Simulation summary

ωB97X-D3(BJ) gives the reactant complex of the gas-phase ligand exchange ScBr3 + SiCl(CH3)3 → ScBr2Cl + SiBr(CH3)3 (singlet) a S − S(separated reactants) at 298 K and 1 bar of -156.1 J/(mol K) and a Hirshfeld charge of the first reactant fragment of -0.32 e.

PBEsol on rescaled r2SCAN geometries predicts that an extra N atom in amorphous W64B20N16 (in one cell, at the highest saddle of the easiest endless path, with nearby atoms W 1.98, W 2.00, W 2.12 Å away, without zero-point energy) (remark: not checked against measurements; a cell of the glass isn't fully settled; the settled glass's own saddles weren't calculated, which makes the barrier unsure; exchange with the host's own atoms wasn't searched, and may be easier; for H in metallic glasses such barriers are mostly above the measured ones; a learned potential made the glass) has a per-atom activation energy of the permeation coefficient with N2 gas as the reference state of 0.90 eV.

optB88-vdW//rev-vdW-DF2 gives the reaction Hf(NH3)I2* → Hf(NH3)I* + I* on Hf/N-terminated HfN(100) (remark: the same calculation in rev-vdW-DF2 missed its lab check; the top lies below the separated reactants or products) an activation energy from the adsorbed reactant of 0.40 eV.

HSE06 hybrid DFT predicts that a Si_Y-Hf_Y pair in cubic yttrium oxide (in its lowest form at each charge) (remark: the supercell may bias an open shell's anisotropy; not checked against measurements) has a biaxial strain coefficient of the defect formation energy ((001) plane, tensile positive), lowest value over all orientations, charge state -1, Fermi energy at the valence-band edge of -70 meV/%, a maximum dE_f/dε over defect orientations for biaxial tensile strain in the (001) plane, q = -1, EF at the VBM of 89 meV/%, a minimum ∂E_form/∂ε over orientations, uniaxial tension along [110] with lateral relaxation, charge state -1, Fermi level at Ev of -44 meV/% and a max ∂E_form/∂ε for [110] uniaxial stress, tension positive, maximum taken over orientations, charge state q = -1, εF = VBM of 100 meV/%.

optB88-vdW//rev-vdW-DF2 gives CHCNH2 on the Co/Si-terminated (110) surface of CoSi2 (remark: the same calculation in rev-vdW-DF2 missed its lab check) a binding energy to the surface (negative if bound) of -2.85 eV and a formation energy E_f with respect to gaseous CH4, NH3 and H2 of 2.19 eV.

BEEF-vdW on rescaled rev-vdW-DF2 geometries predicts that Pd in place of one Al atom 4.0 Å below the Al-terminated Al3Ta(110) surface (remark: the same calculation in rev-vdW-DF2 missed its lab check on pure metals) has an E_f(Pd_Al) with respect to solid Pd and Al of 0.47 eV.

r2SCAN molecular dynamics predicts that the recoil ejection of Zn from the surface of bare wz-ZnO(10-10) (kick along the outward normal to the Zn atom, which has 4 Zn-O bonds to the surface and lies 0.84 Å below the highest atom, 1.34 nm² cell at 0 K, one trajectory after a recoil of 14.72 eV) has a mag. moment on the Zn (atomic spheres, 67.01 fs) of 0.32 μB, a mag. moment on the Zn (atomic spheres, 79.61 fs) of 0.34 μB, a mag. moment on the Zn (atomic spheres, 97.02 fs) of 0.28 μB, a mag. moment on the Zn (atomic spheres, 118.01 fs) of 0.00 μB, a mag. moment on the Zn (atomic spheres, 140.33 fs) of 0.00 μB and a mag. moment on the Zn (atomic spheres, 161.32 fs) of 0.00 μB.

HSE06 on r2SCAN geometries predicts that O dopant on the C sublattice at the Si core of the 90° Shockley partial on the basal plane in silicon carbide [No. 186] (4H polytype, Burgers vector 1/3⟨1-100⟩, line along ⟨11-20⟩, glide plane (0001), core structure: glide set, with the single-period reconstruction, one defect per 12.3 Å of line) (remark: not checked against measurements) has a most stable charge state at the dislocation core with the Fermi level at mid-gap of 1 e, a most stable charge state in the bulk with the Fermi level at mid-gap of 2 e, a Fermi level above the bulk VBM at which the defect at the core changes between charge states +2 and +1 of 1.24 eV, a Fermi level above the bulk VBM at which the defect at the core changes between charge states +1 and 0 of 1.68 eV, a Fermi level above the bulk VBM at which the defect in the bulk changes between charge states +2 and +1 of 2.12 eV and a Fermi level above the bulk VBM at which the defect in the bulk changes between charge states +1 and 0 of 2.33 eV.